Computed values

Mn1 O7 Sn1 Sr3 [I4mm] / PBEsol+DMFT (remark: not the ground state) / computed band gap Eg 1.2 eV
Mg2MnI4Br2 [C2/m] / HSE06 / computed band gap Eg 3.7 eV
Li2RaGeTe3Se [Cm] / HSE06 / computed band gap Eg 1.3 eV
Ag2 Be1 Sn1 Te4 [I-4] / PBEsol+D3(BJ) / computed band gap Eg 0.4 eV
Bi1 La1 O9 Sc3 Y1 [Cm] / HSE06 / computed band gap Eg 4.4 eV
C2 Nb1 Ta2 W1(11-20) surface [P3m1], 4.6 Å film / PBEsol / computed band gap Eg 0.0 eV
Bi1 La2 Sb1 Y2 [Imma] / HSE06 / computed band gap Eg 0.0 eV
ZnSnAsSb [Cc], (010) surface, 12.9 Å film / HISS+SOC / computed band gap Eg 0.8 eV
At1 Ba1 Bi1 Sr1(11-20) surface [R3m], 5.0 Å film / sX-LDA / computed band gap Eg 1.1 eV
Al4 Co1 Cu2, (100) surface slab, about 12 Å thick (on the ordered crystal's own axes) / HSEsol / computed band gap Eg 0.0 eV
PtNiAuGa [P4mm] / r²SCAN+rVV10 / computed band gap Eg 0.0 eV
In2SnO5 [Cmcm] / HSE06 / computed band gap Eg 3.0 eV